DFT results

According to r2SCAN+rVV10, HfSb2O4S (P4/mmm) has a density ρ of 7.79 g/cm³ and a crystal binding energy relative to isolated atoms of 5.35 eV per atom. At the DFT-r2SCAN level, Nb3Ta3SrBa4CsO18 (Pmm2) shows a density ρ of 7.61 g/cm³, a formation energy with respect to competing phases of 41 meV/atom, a crystal binding energy relative to isolated atoms of 6.57 eV per atom and an electronic DOS g(EF) of 0.26 per eV per atom. At the r2SCAN+rVV10 level, LuMgPt2Bi2 (P-4m2) shows a density ρ of 12.03 g/cm³, a formation energy with respect to competing phases of 23 meV/atom, a crystal binding energy relative to isolated atoms of 4.77 eV per atom and an electronic DOS g(EF) of 0.32 per eV per atom. At the DFT-r2SCAN level, RbGeCl3 (Pnma) shows a density ρ of 3.16 g/cm³, a formation energy with respect to competing phases of 51 meV/atom and a crystal binding energy relative to isolated atoms of 3.17 eV per atom. At the r2SCAN+U level, V2MoO8 (Pmn21) (no spin) shows a density ρ of 3.71 g/cm³. According to DFT-PBEsol, intermetallic Ta6AlSn (Pm-3) has a density ρ of 14.47 g/cm³, a formation energy with respect to competing phases of 57 meV/atom and an electronic DOS g(EF) of 1.51 per eV per atom. At the DFT-r2SCAN level, La3BeTiS7 (P63) shows a density ρ of 4.30 g/cm³, a formation energy with respect to competing phases of 33 meV/atom and a crystal binding energy relative to isolated atoms of 5.50 eV per atom. At the r2SCAN+rVV10 level, WTe2I (Pmmn) shows a density ρ of 7.91 g/cm³, a formation energy with respect to competing phases of 74 meV/atom, a crystal binding energy relative to isolated atoms of 3.78 eV per atom and an electronic DOS g(EF) of 0.36 per eV per atom. At the DFT-r2SCAN level, CuBe2AlTe4 (copper beryllium aluminum telluride) (I-4) shows a density ρ of 5.16 g/cm³, a formation energy with respect to competing phases of 12 meV/atom and a crystal binding energy relative to isolated atoms of 3.45 eV per atom. At the r2SCAN+U+rVV10 level, Ni6GeO8 (Cmmm) shows a density ρ of 6.45 g/cm³. At the DFT-r2SCAN level, Sr2Rh3Ir2B4 (strontium rhodium iridium boride) (Fmmm) shows a density ρ of 9.59 g/cm³, a formation energy with respect to competing phases of 0 meV/atom, a crystal binding energy relative to isolated atoms of 6.02 eV per atom and an electronic DOS g(EF) of 0.34 per eV per atom. At the DFT-r2SCAN level, Y6Al2C (yttrium aluminum carbide) (Fm-3m) shows a density ρ of 4.36 g/cm³, a formation energy with respect to competing phases of 30 meV/atom, a crystal binding energy relative to isolated atoms of 4.77 eV per atom and an electronic DOS g(EF) of 0.76 per eV per atom. At the DFT-r2SCAN level, B22P3SeS3 (P-3m1) shows a density ρ of 2.72 g/cm³, a formation energy with respect to competing phases of 11 meV/atom and a crystal binding energy relative to isolated atoms of 5.78 eV per atom. According to rev-vdW-DF2, Tl2Pb2O3 (thallium lead oxide) (I213) has a density ρ of 8.41 g/cm³ and a formation energy with respect to competing phases of 76 meV/atom. According to DFT-r2SCAN, intermetallic TiZn4 (I4/m) (non-spin-polarized) has a density ρ of 7.01 g/cm³, a crystal binding energy relative to isolated atoms of 2.15 eV per atom and an electronic DOS g(EF) of 0.712 per eV per atom. According to DFT-r2SCAN, Ti3W (Fm-3m) has a density ρ of 8.23 g/cm³, a formation energy with respect to competing phases of 81 meV/atom, a crystal binding energy relative to isolated atoms of 5.45 eV per atom and an electronic DOS g(EF) of 1.38 per eV per atom. According to DFT-r2SCAN, Sc4O3N (R-3m) has a density ρ of 4.53 g/cm³, a formation energy with respect to competing phases of 48 meV/atom, a crystal binding energy relative to isolated atoms of 6.62 eV per atom and an electronic DOS g(EF) of 0.33 per eV per atom. According to DFT-r2SCAN, Nb3C2H (Immm) has a density ρ of 7.68 g/cm³, a formation energy with respect to competing phases of -3 meV/atom, a crystal binding energy relative to isolated atoms of 6.76 eV per atom and an electronic DOS g(EF) of 0.26 per eV per atom. At the r2SCAN+rVV10 level, ZrTeSe2 (Pmn21) shows a density ρ of 6.01 g/cm³, a formation energy with respect to competing phases of 48 meV/atom and a crystal binding energy relative to isolated atoms of 4.60 eV per atom. At the DFT-r2SCAN level, Ag2ZnSiSe4 (I-4) shows a density ρ of 5.38 g/cm³, a formation energy with respect to competing phases of 6 meV/atom and a crystal binding energy relative to isolated atoms of 3.22 eV per atom. At the DFT-r2SCAN level, LiBe2BS4 (I-4) shows a density ρ of 2.35 g/cm³, a formation energy with respect to competing phases of 77 meV/atom and a crystal binding energy relative to isolated atoms of 4.39 eV per atom. According to DFT-r2SCAN, AlTlSiO4 (R3c) has a density ρ of 4.42 g/cm³, a formation energy with respect to competing phases of 13 meV/atom and a crystal binding energy relative to isolated atoms of 5.80 eV per atom. At the DFT-r2SCAN level, ScWN3 (R-3) shows a density ρ of 7.72 g/cm³, a formation energy with respect to competing phases of 58 meV/atom and a crystal binding energy relative to isolated atoms of 6.37 eV per atom. According to DFT-r2SCAN, CuAu-ordered Ga0.5Al0.5N has a density ρ of 4.75 g/cm³, a formation energy with respect to competing phases of 16 meV/atom and a crystal binding energy relative to isolated atoms of 5.13 eV per atom.